r²SCAN predicts that cubic Ti2TaMo (F-43m) has an absolute value of the spin moment μ_S at the Mo site (SOC included) of 0.27 μ_B and a total spin magnetic moment with spin-orbit coupling of 2.19 μB per formula unit.
r²SCAN predicts that monoclinic Na3PdIn2O6 (C2/m) has a calculated band gap E_g of 0.7 eV.
r²SCAN+U gives AcMo3(BO3)4 (R32) a Bader partial charge averaged over Ac sites of 2.38 e, a Bader partial charge averaged over Mo sites of 2.06 e, a Bader partial charge averaged over B sites of 2.42 e and a Bader partial charge averaged over O sites of -1.52 e.
r²SCAN gives ScCuBeP2 (P3m1) a nearest-neighbour bond length d(Be–P) of 2.27 angstrom, a nearest-neighbour bond length d(Cu–P) of 2.27 angstrom and a nearest-neighbour bond length d(Sc–P) of 2.63 angstrom.
r²SCAN predicts that triclinic Na2UW2O10 (P-1) has a Bader partial charge averaged over Na sites of 0.91 e, a Bader partial charge averaged over U sites of 3.04 e, a Bader partial charge averaged over W sites of 3.10 e and a Bader partial charge averaged over O sites of -1.11 e.
r²SCAN predicts that rhombohedral Zr2Ti3Ru (R-3m) has a formation enthalpy of -0.3 eV atom⁻¹.
r²SCAN predicts that tetragonal Fe2MnSn (I4mm) (remark: metallic, and in good metals electrons carry most of the heat) has a bulk modulus divided by modulus of rigidity of 2.36, a longitudinal sound velocity of 4.67 km/s, a transverse sound velocity of 2.43 km/s, an average acoustic velocity of 2.72 km/s, a Debye temperature θ_D of 331 K and a theoretical minimum κ_L of 0.89 W/m·K.
HSE06 gives monoclinic C15H14FeO4 (Cc) a calculated smallest direct band-gap energy E_g,dir of 4.35 eV and a calculated band-gap energy (incl. SOC) of 4.32 eV.
r²SCAN+rVV10 predicts that rhombohedral K3Y3HfSe8 (R-3m) has a potassium 3p occupation number per atom of 6.0, a DOS-weighted average of E − E_VBM over occupied K 3p states of -13.26 eV, an yttrium 4d occupation number per atom of 1.8, a hafnium 5d occupation number per atom of 2.5, a selenium 4p occupation number per atom of 4.8 and a DOS-weighted average of E − E_VBM over occupied Se 4p states of -1.76 eV.
r²SCAN gives cubic CaPdZn4 (F-43m) a Ca-site V_zz of 0.00 ×10²¹ V/m², a Pd-site V_zz of 0.00 ×10²¹ V/m², a Zn-site V_zz of -1.85 ×10²¹ V/m², a Zn quadrupolar asymmetry parameter η_Q of 0.00, an abs(C_Q) for Zn of 5.45 MHz and a max. NQR freq. (Zn) of 1.63 MHz.
r²SCAN+rVV10 gives Cs2MnGaS4 (Fddd) an effective mass of electrons along the crystallographic c axis of 1.1 m_e, a m_e* along a of 1.4 m_e and an electron effective mass m_e* along the b direction of 2.1 m_e.
r²SCAN predicts that monoclinic Sc2Zr3Ni2 (C2/m) has a density of electronic states at ε_F of 1.01 per eV per atom.
r²SCAN+rVV10 gives monoclinic C18H12Br2 (P2_1/c) an electron DOS effective mass of 3.2 m_e, a 300 K effective density of conduction-band states N_C of 1.5e+20 per cm³, a splitting between the lowest and second-lowest conduction bands of 0.00 eV, a hole effective mass m_h* of 4.6 m_e, a density of states effective mass of holes of 5.5 m_e and a 300 K effective density of valence-band states N_V of 3.3e+20 per cm³.
r²SCAN with spin–orbit coupling gives rhombohedral SiAs (R-3m) a spin splitting of the valence band of 0.00 meV, a valence-band spin-splitting strength α_v of 0.00 eV Å, a spin splitting of the conduction band of 0.00 meV and a conduction-band spin-splitting coefficient α of 0.00 eV Å.
HSE06 predicts that Ca2RhO3 (Immm) has a largest sphere-integrated Rh moment magnitude of 0.65 μ_B and a largest sphere-integrated O moment magnitude of 0.23 μ_B.
r²SCAN predicts that orthorhombic Sr7Pt3 (Pnma) has a worst-axis resistivity scaling figure of merit ρ_0 × λ of 66.8 ×10⁻¹⁶ Ω m².